Simulation summary

## Na2PtH6 [Fm-3m]
DFT (r2SCAN) results
computed band gap: 3.93 eV

## BaAg5 [P6/mmm], Zn atom occupying an Ag lattice site (6-fold site), 6.67% Zn doping, -0.8% biaxial strain in the (0001) plane
DFT (PBEsol) results
density of states within about 0.4 eV of the Fermi level: 0.439 states/eV per atom

## ordered NiGe0.5Si0.5, thin film exposing the (100) face, thickness ≈ 9 Å, Pt substituted for the outermost Ge
DFT-LDA results
mean distance to the nearest neighbour: 2.284 Å
height between the outermost atoms: 7.631 Å
distance from a replaced site to the nearest atom of the rest of the film: 2.408 Å

## VCoSi [Pnma], (100) surface, 11.8 Å film
MACE-MPA-0 (machine-learned potential) results
surface energy: 2.94 J/m2

## CaCH2O3Cl [C2/m], neutral antisite Cl on the Ca sublattice, supercell size: 32 atoms
DFT (PBEsol) results
remark: doubtful
net spin moment of the cell: 0.333 μB
largest spin moment on one atom: 0.088 μB

## NbZrTi2Si4 [Pm], Ge atom occupying a Si lattice site (site 1 of 4), doped with 25% germanium
DFT (PBEsol) results
density of states within about 0.4 eV of the Fermi level: 0.440 states/eV per atom

## rock-salt cadmium(II) selenide, neutral Cd monovacancy, Cd-rich case, periodic cell with 32 atoms
DFT (PBE) results
formation energy: 1.86 eV

## In5GaP6 [P31m]
HSE06@PBE results
computed band gap: 1.28 eV